Computed values

| formula | case | method | net adsorbate charge (Bader partitioning of the electron density) [e] | change in work function due to adsorption [eV] | upper end of the adsorbate's harmonic vibrational spectrum [cm⁻¹] |
|---|---|---|---|---|---|
| Ru(C2H5)Cp(CO)2 adsorbed on Ru(0001) precovered with 5.0 O per nm² | 1.59 nm² cell | rev-vdW-DF2 | -0.48 | -0.95 | 3164 |